With r2SCAN+rVV10, we obtain for MoO2Cl2 adsorbed on a full inhibitor layer of (dimethylamino)trimethylsilane (bound by SiMe3(NMe2) → SiC5H14N* + ½ H2; 1.9 per nm²), less one molecule per cell, on bare (0001) face of ruthenium (1.57 nm² surface unit cell) a shortest chlorine–ruthenium distance, from the molecule to the surface of 2.42 Å, a shortest oxygen–ruthenium distance, from the molecule to the surface of 2.04 Å, a shortest molybdenum–ruthenium distance, from the molecule to the surface of 2.44 Å, an elevation of the precursor's Mo above the highest non-hydrogen atom of the undisturbed layer of -2.3 Å and a Bader charge of the adsorbate of -1.00 e.